Computed values

1. F_O in amorphous In-Ga-Zn-O (In:Ga:Zn = 1:1:4), site: O, original bonds: Zn 1.99/2.03/2.04/2.09 Å, Fermi level: CBM, reference states: ½F2 and ½O2: HSE06 (relaxed in HSE06) (remark: a learned potential made the glass; not checked against measurements; one site in one model) energy of formation for charge state +1 -0.83 eV, energy of formation for charge state -1 0.53 eV
2. interstitial N2 molecule in a-InGaZnO of composition In:Ga:Zn = 5:1:3, at a site beside a void where it rests at charge 0 as an N2 molecule, with N bonded to In at 2.63 Å, and N bonded to Zn at 2.14 Å, Fermi level at the conduction band minimum, against N2 gas: r²SCAN (remark: a learned potential made the glass; not checked against measurements; without dispersion; one site in one model) energy of formation for charge state 0 1.74 eV
3. interstitial O2 in amorphous In-Ga-O (In:Ga = 1:2), E_F at the conduction band minimum, O2 gas reservoir, average for sites adjoining voids: r²SCAN (remark: a learned potential made the glass; not checked against measurements, and a related check on crystals missed; without dispersion) energy of formation for charge state 0 1.07 eV, energy of formation for charge state -1 0.31 eV, energy of formation for charge state -2 -0.13 eV
4. N_O in amorphous In-Ga-Zn-O (In:Ga:Zn = 1:1:2), mean across sites, E_F at CBM, reservoirs ½N2 and ½O2: HISS (remark: a learned potential made the glass; not checked against measurements, and a related check on crystals missed) energy of formation for charge state +1 6.40 eV, energy of formation for charge state -1 3.47 eV
5. H adatom on the Ru(0001) surface with an initial H areal density of 7.5 nm⁻², slab area 1.59 × 10⁻¹⁴ cm² per cell: rev-vdW-DF2 (remark: this method missed its lab check on clean surfaces) formation energy with H2(g) as the reference state -0.56 eV
6. O vacancy in amorphous In–Ga–Zn–O with a cation ratio In:Ga:Zn of 1:3:6, average over 4 sites with 2 Ga + 1 Zn around the O site, E_F at the CBM, relative to ½O2: HSE06 (remark: a learned potential made the glass; not checked against measurements; some of its traps are shallow in r2SCAN, and may ionise in a larger cell) energy of formation for charge state 0 3.51 eV
7. CH2CHCH2O adsorbed on the Rh (111) facet: optB88-vdW//rev-vdW-DF2 (remark: the same calculation in rev-vdW-DF2 missed its lab check) formation energy w.r.t. CH4(g) + H2O(g) + H2(g) 2.57 eV
8. NBN adsorbed on the Mo (321) facet: optB88-vdW//rev-vdW-DF2 (remark: the same calculation in rev-vdW-DF2 missed its lab check) formation energy w.r.t. NH3(g) + BH3(g) + H2(g) -3.56 eV
9. oxygen interstitial close to the amorphous HfO2/amorphous InGaZn4O7 interface, 0.5 Å into the amorphous InGaZn4O7 from interface 1, bonded to 1 Ga + 1 Hf + 1 O at charge 0, bonded to 1 Ga + 1 Hf + 2 Zn at charge -2, Fermi level at the VBM of amorphous InGaZn4O7, against O2 molecules: r²SCAN (remark: one site in one model; not checked against measurements) formation energy for a defect charge of 0 0.33 eV, formation energy for a defect charge of -1 1.33 eV, formation energy for a defect charge of -2 2.29 eV
10. Ti(HBr)NBr on the N/Ti-terminated (100) surface of TiN: r2SCAN+rVV10//rev-vdW-DF2 (remark: the same calculation in rev-vdW-DF2 missed its lab check) energy of formation from Ti(s), HBr(g), NH3(g) and H2(g) -2.68 eV
11. Ir(111) with adsorbed cyclo-C(CH2CH3)CH2CH2CHCH: r2SCAN+rVV10//rev-vdW-DF2 (remark: the same calculation in rev-vdW-DF2 missed its lab check) energy of formation from CH4(g) and H2(g) 4.98 eV
12. SiOCH(CH2N(CH3)2)(CH3) adsorbed on Cu(111): RPBE//rev-vdW-DF2 (remark: the same calculation in rev-vdW-DF2 missed its lab check) formation energy relative to CH4(g), NH3(g), H2O(g), SiH4(g) and H2(g) 5.91 eV
13. Al(CH3)3F adsorbed on the W (110) facet: r2SCAN+rVV10//rev-vdW-DF2 (remark: the same calculation in rev-vdW-DF2 missed its lab check; a pose with a barely broken bond is lower; some starts fell apart, so it may be short-lived) energy of formation from Al(s), CH4(g), HF(g) and H2(g) -1.19 eV
14. SiHCl2 adsorbed on a NiSi(111) surface terminated by nickel and silicon and already carrying 1.9 cyclopentadienyl ligands per square nanometer, slab area 1.54 × 10⁻¹⁴ cm² per cell: r2SCAN+rVV10//rev-vdW-DF2 (remark: the same calculation in rev-vdW-DF2 missed its lab check on clean surfaces) formation energy w.r.t. HCl(g) + SiH4(g) + H2(g) -2.98 eV
15. N on O's site in amorphous In-Ga-Zn oxide (In:Ga:Zn = 2:3:1), at an O site originally bonded to Ga at 1.84 Å, Ga at 1.85 Å, In at 2.16 Å, Fermi level at the conduction band minimum, against ½N2 and ½O2: HISS (remark: a learned potential made the glass; not checked against measurements, and a related check on crystals missed; one site in one model) energy of formation for charge state +1 7.17 eV, energy of formation for charge state -1 3.51 eV
16. vacant N site near the interface of Si3N4 on both polar faces of Al0.25Ga0.75N, interface 2, Al0.25Ga0.75N (000-1) (N face)/amorphous Si3N4, d = 4.0 Å into the Si3N4, site bonded to 3 Si atoms, Fermi level at the VBM of Al0.25Ga0.75N, against N2 molecules: r²SCAN (remark: one site in one model; not checked against measurements) formation energy for a defect charge of +2 -1.32 eV, formation energy for a defect charge of +1 -0.36 eV, formation energy for a defect charge of 0 2.91 eV
17. CH3NH adsorbed on the Si-terminated HfSi(210) surface (b < c < a): optB88-vdW//rev-vdW-DF2 (remark: the same calculation in rev-vdW-DF2 missed its lab check) formation energy w.r.t. CH4(g) + NH3(g) + H2(g) 0.10 eV
18. O vacancy near the interface of HfO2/SiO2 on the (001) surface of Si, 0.1 Å into the amorphous SiO2 from interface 2, the first interface of SiO2 with HfO2, at a site bonded to 2 Hf + 1 Si, Fermi level at the VBM of Si, against O2 molecules: r²SCAN (remark: one site in one model; not converged with the cell's size; not checked against measurements) formation energy for a defect charge of +2 5.62 eV
19. Cl_i in a-InGaZnO4 (quench rate 270 K/ps), at a site where it rests at charge -1 as a chloride ion, with Cl bonded to Zn at 2.38 Å, Zn at 2.41 Å, In at 2.67 Å, Fermi level at the conduction band minimum, against ½Cl2: DD-PBE0 (remark: a learned potential made the glass; not checked against measurements; one site in one model; includes a lasting rearrangement of the glass) energy of formation for charge state -1 -1.34 eV
20. CHCHC adsorbed on Si-terminated IrSi(011) (axes b < a < c): RPBE//rev-vdW-DF2 (remark: the same calculation in rev-vdW-DF2 missed its lab check) energy of formation from CH4(g) and H2(g) 4.65 eV
21. fluorine interstitial defect in a-In-Ga-O, In/Ga = 3/1, site of a three-coordinate fluoride anion at charge -1, F bound to two Ga atoms at 2.02 and 2.33 Å and one In at 2.22 Å, Fermi energy at the conduction band edge, with respect to ½F2: HISS (remark: a learned potential made the glass; not checked against measurements; one site in one model) energy of formation for charge state -1 -2.77 eV
22. O interstitial close to the Si(001)/Si4O5N2 interface, 1.0 Å into the Si from interface 2, bonded to 2 Si at charge 0, Fermi level at the VBM of Si, against O2 molecules: HSE06 (remark: one site in one model; not checked against measurements) formation energy for a defect charge of 0 -4.00 eV
23. CH3N(CH)CH3 adsorbate on Ni-terminated δ-Ni2Si(100) (lattice axes b < a < c): r2SCAN+rVV10//rev-vdW-DF2 (remark: the same calculation in rev-vdW-DF2 missed its lab check) formation energy w.r.t. CH4(g) + NH3(g) + H2(g) 2.94 eV
24. CH3C adsorbate on TaSi2(10-12), Si-terminated: optB88-vdW//rev-vdW-DF2 (remark: the same calculation in rev-vdW-DF2 missed its lab check) energy of formation from CH4(g) and H2(g) 1.29 eV
25. F on O's site in amorphous In-Ga-Zn oxide (In:Ga:Zn = 1:3:2), at an O site originally bonded to Ga at 1.85 Å, Ga at 1.87 Å, Ga at 1.89 Å, Fermi level at the conduction band minimum, against ½F2 and ½O2: HSE06 (relaxed in HSE06) (remark: a learned potential made the glass; not checked against measurements; one site in one model; the ion has left its site, so it's more like an interstitial near a neutral vacancy) energy of formation for charge state -1 1.07 eV
26. oxygen interstitial defect in a-In-Ga-O, In/Ga = 1/1, site relaxing to a peroxide at q = 0, d(O–Ga) = 2.00 Å and d(O–In) = 2.16 Å on the first O, d(O–In) = 2.22, 2.34, 2.53 Å on the second, E_F = E_CBM, μ_O = ½E(O2): r²SCAN (remark: a learned potential made the glass; not checked against measurements, and a related check on crystals missed; one site in one model) energy of formation for charge state 0 0.76 eV, energy of formation for charge state -2 -0.57 eV
27. oxygen interstitial (O_i) in a-In-Ga-Zn-O with In:Ga:Zn = 3:2:1, at a site where it rests at charge 0 as a peroxide ion, with O bonded to In at 2.11 Å, In at 2.34 Å, In at 2.56 Å, and O bonded to In at 2.17 Å, In at 2.26 Å, In at 2.31 Å, Fermi level at the conduction band minimum, against ½O2: HISS (remark: a learned potential made the glass; not checked against measurements, and a related check on crystals missed; one site in one model) energy of formation for charge state 0 1.00 eV
28. CH3C(CH)NH2 adsorbed on Co(0001): optB88-vdW//rev-vdW-DF2 (remark: the same calculation in rev-vdW-DF2 missed its lab check) formation energy w.r.t. CH4(g) + NH3(g) + H2(g) 2.15 eV
29. Rh(CH3CH(CH2)CH3)F3 adsorbed on a (110)-oriented RhAl substrate with a mixed Al/Rh terminating layer: r2SCAN+rVV10//rev-vdW-DF2 (remark: the same calculation in rev-vdW-DF2 missed its lab check) energy of formation from Rh(s), CH4(g), HF(g) and H2(g) 0.86 eV
30. V_O defect in the interface region of a-HfO2 on a-InGaZnO4, mixed Ga/Hf coordination (2 Ga, 1 Hf), 0.9 Å inside a-InGaZnO4 from interface 2, E_F at the top of the a-InGaZnO4 valence band, μ set by molecular O2: HSE06 (remark: one site in one model; not checked against measurements) formation energy for a defect charge of 0 4.50 eV
31. interstitial O2 molecule in a-InGaZnO of composition In:Ga:Zn = 3:1:2, site: beside a void, species at charge 0: triplet O2, metal bonds: Zn at 2.45 Å for one O and none for the other, Fermi level: CBM, reference: O2 gas: r²SCAN (remark: a learned potential made the glass; not checked against measurements, and a related check on crystals missed; without dispersion; one site in one model) energy of formation for charge state 0 0.75 eV, energy of formation for charge state -2 0.59 eV
32. PO adsorbed on Al/Ir-terminated IrAl(110): RPBE//rev-vdW-DF2 (remark: the same calculation in rev-vdW-DF2 missed its lab check) formation energy w.r.t. H2O(g) + PH3(g) + H2(g) -1.05 eV